At the r2SCAN+rVV10//rev-vdW-DF2 level, SiF2 on the Mo/Si-terminated (110) surface of tetragonal MoSi2 (remark: the same calculation in rev-vdW-DF2 missed its lab check on binding energies) shows a harmonic free energy of adsorption at 10 Pa (200 °C) of -1.19 eV, a harmonic free energy of adsorption at 10 Pa (300 °C) of -0.95 eV and a harmonic free energy of adsorption at 10 Pa (400 °C) of -0.71 eV.